First-principles data

Crystal, Case, Functional, Remark, Result
a free-standing (001) film of 6 cation layers cut from antipolar orthorhombic (Pbca) Hf0.5Zr0.5O2, "indexed on a 10.0 × 5.2 × 5.1 Å cell, Hf and Zr in alternate planes, at +3% biaxial strain, bare", r2SCAN+rVV10, not checked against measurements; it may have no barrier to the lower form; only metastable; the k-mesh can miss a band edge, "electron affinity (from the bulk band edge, face with the higher vacuum level) 4.06 eV; electron affinity (from the bulk band edge, face with the lower vacuum level) 3.90 eV"
substrate-free film of 8 cation planes cut parallel to (100) from a halite-type ZnO crystal (Fm-3m), "2×2 cell, with 2 H2O taken up on each face per 36 Å² cell", r2SCAN+rVV10, not checked against measurements; sensitive to the arrangement of H; the k-mesh can miss a band edge, "electron affinity (from the bulk band edge, mean of both faces) 3.62 eV"
4-cation-layer free-standing (110) slab of α-PbO2-structured GeO2 (Pbcn), "indexed on a 4.3 × 5.3 × 4.8 Å cell, with 3 H2O taken up on each face per 33 Å² cell", one-shot HSE06 on r2SCAN+rVV10 orbitals and geometries, not checked against measurements; some molecules are loosely bound and turn easily; sensitive to the arrangement of H; the k-mesh can miss a band edge, "electron affinity (from the bulk band edge, mean of both faces) 4.76 eV"
a free-standing (101) film of 5 cation layers cut from tetragonal (P42/nmc) HfO2, "indexed on a 3.6 × 3.6 × 5.2 Å cell, with 4 × (O replaced by 2 F) on each face per 45 Å² cell", r2SCAN+rVV10, not checked against measurements; it may have no barrier to the lower form; only metastable; the k-mesh can miss a band edge, "electron affinity (from the bulk band edge, mean of both faces) 3.10 eV"
self-standing TiO2(210) film of 4 cationic layers derived from the bulk brookite structure, "indexed on a 9.2 × 5.4 × 5.1 Å cell, with 4 H2O taken up on each face per 73 Å² cell", one-shot HSE06 on r2SCAN+rVV10 orbitals and geometries, not checked against measurements; sensitive to the arrangement of H; one-shot gaps come out too wide in this compound; the k-mesh can miss a band edge, "electron affinity (from the bulk band edge, face with the higher vacuum level) 3.84 eV; electron affinity (from the bulk band edge, face with the lower vacuum level) 3.46 eV"
polar o-phase (Pca21) ZrO2 (001) film with 6 layers of metal ions and vacuum on both sides, "polar axis c, with 1 H2O taken up on each face per 27 Å² cell, faces named by its polarization as cut", HSE06 on r2SCAN+rVV10 geometries, "not checked against measurements; the film left that phase as it relaxed, and what it became depends on the search; sensitive to the arrangement of H; the k-mesh can miss a band edge", electron affinity (polarization's positive face) 1.97 eV